Compound, Space group, System, Method, Remark, Result
Ta4MoS10 (tantalum molybdenum sulfide), R3m, "Ta-site vanadium (site 4 of 4), doped with 8.33% vanadium", rVV10, -, largest spin moment on one atom 1.177 μB
Ba2PtCuZn6, R-3m, "(11-20) surface, 9.9 Å film", r2SCAN-L, -, density of states within about 0.2 eV of the Fermi level 0.490 states/eV per atom
Ba2Ag2AsSb, P-6m2, "(11-20) surface, 4.7 Å film", SG4, -, calculated band gap 0.89 eV
Pt2AuZn6 intermetallic, C2/m, "(010) surface, d_slab = 7.6 Å", SG4, doubtful: it includes the strain energy of another functional's geometry, surface energy 1.50 J/m²
CsSc3Cu2Te6 (cesium scandium copper telluride), C2/m, "neutral v_Sc center (6-fold site), supercell of 36 atoms", PBEsol, -, calculated gap between filled and empty levels 0.000 eV
LaAg4Zn8 intermetallic, C2/m, "neutral v_Zn center (site 4 of 4), supercell of 26 atoms", vdW-DF-cx, -, density of states within about 0.4 eV of the Fermi level 0.411 states/eV per atom
Ga6N3P2As, Pm, "neutral v_Ga center (site 4 of 6), supercell of 24 atoms", HSE12s, -, density of states within about 0.4 eV of the Fermi level 0.107 states/eV per atom
Ti2NbAl3 intermetallic, Cmmm, "In_Al center (next to 4 Al, 2 Nb and 6 Ti), site fraction 1/18", PBEsol, -, density of states within about 0.4 eV of the Fermi level 0.683 states/eV per atom
Mn2CoO6 (manganese cobalt oxide), P-31m, -, rVV10, doubtful, formation energy -1.54 eV per atom
ScHfCu intermetallic, -, "(100) film, around 8 angstroms thick, outermost copper swapped out for gold", r²SCAN, -, magnetic moment 0.11 μB per atom
Al5NP4, I-4, -, HSE06, -, volume 17.9 Å³ per atom
CoAu2In2, P3m1, "Li substituting for Au (11-fold site), 1 in 12", SOGGA, doubtful: it includes the strain energy of another functional's geometry, substitution energy 0.17 eV
MgSc2N (magnesium scandium nitride), P6_3/mmc, "(11-20) surface, d_slab = 4.8 Å", r2SCAN+D3(BJ)-ATM, doubtful: it includes the strain energy of another functional's geometry, surface energy 1.60 J/m²
KMnF3 (potassium manganese fluoride), P2_1/m, "(001) surface, d_slab = 8.8 Å", LDA+U, not the ground state, ionization energy 4.96 eV
MgZn3S4, Cm, "Ga substituting for Zn (site 1 of 3), 1 in 12", LDA, doubtful: it includes the strain energy of another functional's geometry, substitution energy 1.54 eV
Sc3RhIn3Sn2, P-62m, "(10-10) surface, 19.0 Å film", PBEsol, -, surface energy 0.88 J/m²